First-principles data

With r2SCAN ΔSCF on r2SCAN+rVV10 geometries, we obtain for a surface Ga atom (bonded to 4 O, and to O of the adsorbate; 1.9 Å below the adsorbate-free surface's top heavy atom) beside reacted atomic O (turned into HO2 (with OH from the slab, on Ga)) on hydroxylated β-Ga2O3(010), with 5.8 terminal OH and 5.8 bridging OH per nm² (coverage 0.73 per nm²) (remark: its lab check passed, but had no case like this; other products may be lower) a Ga 2p3/2 BE shift from the substrate signal of 0.09 eV, an initial-state contribution to the Ga 2p3/2 core-level shift relative to the substrate peak of -0.01 eV and a relaxation contribution to the Ga 2p3/2 chemical shift with respect to the substrate peak of 0.10 eV.